{"compound": "Si(111):H (1 H per top Si) after H → Cl exchange at 5.2 sites/nm²", "system": "recoil ejection of SiCl from the surface, T = 0 K, supercell area 1.15 nm², one trajectory following a 8.998 eV outward normal recoil of the whole SiCl species, with its Si atom 2.07 Å deeper than the topmost atom and 3 Si–Si bonds to the surface", "method": "r²SCAN molecular dynamics", "mag. moment on the SiCl (atomic spheres, 129.84 fs) [Bohr magnetons]": 0.27}